Computed values

When vanadium boride (V3B4) [Immm] is calculated with HISS, the calculated band gap is 0.00 eV.

When neutral interstitial germanium in TiHfGe2O8 [Cm] (36-atom host supercell) is calculated with PBEsol, the total magnetization of the cell is 2 μ_B and the maximum spin magnetic moment on a single atom is 0.493 μ_B.

When a neutral Nb vacancy (site 4 of 7) in TaNb15 [Cmmm] (32-atom cell) is calculated with r2SCAN, the average outward relaxation of the first-neighbor shell around the defect is -0.082 Å and the maximum host-atom displacement is 0.109 Å.

We ran r2SCAN on Hg5S2Te3 [I-4m2] and found that its atomic volume is 31.5 Å3/atom.

We ran PBEsol on neutral interstitial tellurium in tin telluride (SnTe2) [P-3m1] (27-atom host supercell) (remark: doubtful: the cell, or its vacuum, may be too small for this result) and found that its density of states within about 0.4 eV of the Fermi energy is 0.545 states/eV per atom.

When an atomically thin sheet of CrPO5 [P4/n] (2L) is calculated with rVV10, the VBM depth below vacuum is 7.22 eV.

We ran r2SCAN on the (100) facet of holmium ruthenium silicide (HoRu2Si2) [I4/mmm] (4.1 Å thick) and found that its calculated band gap is 0.00 eV.

We ran r2SCAN on cerium replacing niobium in lithium niobium oxide (LiNbO2) [P63/mmc] (site fraction 1/8) and found that its substitution energy E_sub is 1.95 eV.

When a neutral O interstitial in W2CrTeO12 [P1] (32-atom cell, from the pure elements) is calculated with BEEF-vdW (remark: doubtful: it includes the strain energy of another functional's geometry), the defect formation energy is 2.13 eV.

We ran PBEsol on Ni substituting for In in rock-salt InP [Fm-3m] (1 in 16) and found that its substitution energy E_sub is -0.06 eV.

We ran PET-OMat-S (machine-learned potential) on a neutral vacant sulfur site (next to 4 Zn) in Zn5MgS3Se3 [Cm] (36-atom supercell, referenced to the pure elements) and found that its defect formation energy is 3.54 eV.

When Pt5Ag4 [I4/mmm] is calculated with r2SCAN, the formation energy from the elements is 0.00 eV/atom.

We ran TASK on a neutral germanium-on-tin antisite in Sn2HfGeO8 [Immm] (24-atom host supercell) and found that its absorption edge at α = 10 μm⁻¹ is 5.205 eV, its power reflection coefficient at 589 nm is 10.03 %, its refractive index at 589 nm is 1.927, its imaginary refractive index (589 nm) is 0.000, its refractive index at 193 nm is 2.186 and its imaginary refractive index (193 nm) is 0.414.

We ran r2SCAN on the Cr-Pd-Ag compound CrPdAg2 [P4/mmm] and found that its transverse elastic wave velocity in the polycrystal is 2.130 km/s and its elastic-constant Debye temperature T_D is 281.1 K.

When a neutral O vacancy in Zr3TiO [Pm-3m] (35-atom cell) is calculated with SG4, the density of states within about 0.4 eV of the Fermi energy is 1.009 states/eV per atom.

When a neutral tellurium-on-antimony antisite (site 3 of 3) in a sheet of ScSbSe2Te (30-atom supercell, referenced to the pure elements) is calculated with HSE06 (remark: doubtful: it includes the strain energy of another functional's geometry), the defect formation energy is 1.37 eV.

When a neutral palladium-on-copper antisite (site 2 of 2) in Y-Pd-Cu compound Y5PdCu4 [P4/mmm] (40-atom supercell, referenced to the pure elements) is calculated with r2SCAN, the defect formation energy is -1.34 eV.

When PbZrO3 [R-3] is calculated with LDA, the directional harmonic mean hole mass ⟨1/m_h*⟩⁻¹ is 0.815 m_e.

When rhodium silicide (Rh3Si) [I4/mcm] is calculated with r2SCAN, the a-axis lattice constant is 5.178 Å, the c-axis length is 7.955 Å, the mass per unit volume is 10.49 g/cm^3, the mean nearest-neighbour distance is 2.450 Å and the minimum nearest-neighbour distance is 2.403 Å.

We ran HSE06 on the (010) facet of YCaO2Cl [C2/m] (7.9 Å thick) and found that its mean nearest-neighbour distance is 2.283 Å, its slab thickness between the outermost nuclei is 6.238 Å and its minimum nearest-neighbour distance is 2.138 Å.

We ran r2SCAN on the Zr-Co-Ag compound Zr4CoAg [P4/mcc] and found that its atomic volume is 19.9 Å3/atom.

When PtSSe [P3m1] is calculated with r²SCAN+D3(BJ), the density of states within about 0.4 eV of the Fermi energy is 0.126 states/eV per atom.

When a (100) thin film of potassium gold bromide (KAuBr3) (roughly 11 angstroms thick, using the ordered phase's crystallographic axes) is calculated with PBEsol, the CBM depth below vacuum is 4.98 eV.

We ran LDA on an atomically thin sheet of InSbGeTe4 [R3m] (layer number N = 1) (remark: doubtful) and found that its CBM depth below vacuum is 4.60 eV.